DFT results

[Pd(C2H4NO2)(OH)(H2O)](aq), square planar, singlet, ligand bound by 1 amine N and 1 carboxyl O; ligand, in any protonation state: glycinate; ωB97M-V/SMD//B3LYP-D4 with no outer waters; partial charge on Pd from IAO population analysis: 0.93 e; glycinate group charge from IAO analysis: -0.45 e; total IAO partial charge of the H₂O ligand: 0.16 e; intrinsic atomic orbital (IAO) charge of the hydroxo ligand: -0.64 e; net atomic charge of the most positive H from IAO population analysis: 0.443 e